When a 5-atom Mo cluster on bare rutile TiO2(110) (unreacted with the surface) is calculated with PBEsol (remark: the same calculation in r2SCAN+rVV10 missed its lab check; depends on the slab's thickness; the flat form isn't level), the energy of the heaped or upright form less the flat-lying form is -1.65 eV.
When wurtzite-type AlN with strontium substituted on 8.33% and hafnium on 8.33% of the cation sites (zero external stress, random alloy modelled by one Al40Sr4Hf4N48 SQS, no domain walls) is calculated with r2SCAN+rVV10 (remark: this method missed its lab check), the piezoelectric constant d33 is 7.4 pm/V, the piezoelectric constant d31 is -3.1 pm/V, the piezoelectric constant d15 is -4.0 pm/V and the piezoelectric constant d33,f of a clamped film (along c) is 5.01 pm/V.
We ran r²SCAN on an O atom (bonded to 3 In and 1 Zn; 3.63 Å from the defect) at an O vacancy (charge +2; the missing O was bonded to 1 In and 4 Zn; nearest metals Zn at 2.0 Å, Zn at 2.0 Å, In at 2.3 Å, Zn at 2.8 Å and Zn at 2.9 Å) in a-InZnO (In:Zn = 1:3) (remark: such values missed their lab check; a learned potential made the glass; the sign means little, as η is near 1) and found that its quadrupole coupling C_Q of ¹⁷O is 1.58 MHz and its field-gradient asymmetry η is 0.99.
When interstitial N in a TiN(001)/m-HfO2(010)/TiN(001) stack (distance to the outermost electrode plane 2.1 Å, interface 1, sheet density 9.4×10¹³ cm⁻²) is calculated with HSE06 (remark: one site in one model; the defect moves or rebonds away from this site; includes a wider rearrangement of the stack; only its sign was checked against measurements), the shift of the electron barrier (positive if the effective work function rises) is 0.58 eV.